Simulation summary

rhombohedral H3O5LiS (R3)
functional: PBEsol, for one domain at 0 K
absolute value of the piezoelectric charge constant d33 along the c axis: 5.4 pC/N

YAgTe2 (P-421m)
functional: r2SCAN+rVV10, for one domain at 0 K
absolute value of the piezoelectric charge constant d33 along the c axis: 0.0 pC/N